Crystal  Space group  System  Theory  Remark  E_f [eV/atom]  experiment
Ni2GeSi  P21  -  PET-OMat-S (machine-learned potential)  -  -0.26  -
ScGe2SbSe5  P3m1  -  rev-vdW-DF2  -  -0.65  -
SnGeBi4Te8  C2/m  -  r2SCAN+rVV10  doubtful: it includes the strain energy of another functional's geometry  -0.23  -
silica (SiO2)  Pna21  -  PBE+D4  doubtful: it includes the strain energy of another functional's geometry  -2.67  SiO2 (alpha quartz, P3121): formation enthalpy = -910.7 kJ/mol (single crystal, 298.15 K)
Ti4VCN4  R3m  -  LDA  doubtful: it includes the strain energy of another functional's geometry  -1.77  -
VMoWNbO8  Pmmm  -  MS2  doubtful: it includes the strain energy of another functional's geometry  -2.17  -
Ge3Sb6SeS2Te9  -  sheet  GGA-PBEsol  -  -0.12  -
HfTa2C3  P-3m1  -  GGA-PBE  -  -0.79  -